## Zn7Nb6 [R-3m, No. 166], (02-21) face
r2SCAN results
surface formation energy: 2.2 J/m^2

## In2Ag2Te3Se [C2, No. 5]
r2SCANh results
formation energy from the elements: -0.5 eV/atom

## Ge3TeSe2 [P3m1, No. 156], wavelength: 589
HSE06 results
HSE06 refractive index at 589 nm: 5.19
Δn at 589 nm (HSE06 bands): 0.908

## SnCu3 [Cmcm, No. 63], (010) face
RPBE results
RPBE-calculated oxygen adsorption energy ΔE_O*: 1.164 eV
energy of adsorption of OOH (GGA-RPBE): 3.72 eV
ΔE(*O) − ΔE(*OOH) (GGA-RPBE): -2.56 eV

## TlGd7Mo12O48 [Cm]
r2SCAN results
remark: the magnetic order is undecided
site magnetic moment (max.): 6.86 μB
magnetic polarization J: 0.07 T
energy of the lowest non-ferromagnetic order relative to the ferromagnetic state: 0.0 meV per magnetic atom

## Ir2ThY [Fm-3m, No. 225]
r2SCAN results
formation energy from the elements: -0.8 eV/atom

## Ga5Yb3O12 [Ia-3d, No. 230]
HSE06 results
formation energy from the elements: -2.5 eV/atom

## Au4Hf [Pnma, No. 62]
r2SCAN results
mean atomic volume: 18 Å3/atom

## Rh5Ac7 [C2/m, No. 12]
r2SCAN results
K0: 54 GPa

## Y3InN2 [P63/mmc]
LDA results
K0: 114 GPa

## Ba2CuSn3 [Fmmm], (111) surface
r2SCAN results
r2SCAN energy change on adsorption of H2 without dissociation: -0.13 eV

## Mo2Zr2C3 [C2/m, No. 12], (31-1) face
the study of adsorption in HSE06+D4 (starting from r2SCAN's structures) results
ΔE_ads of H (HSE06-D4): -1.10 eV
ΔE_ads of Cl (HSE06-D4): -2.57 eV
hydrogen adsorption energy minus chlorine adsorption energy using HSE06 with the D4 dispersion correction: 1.47 eV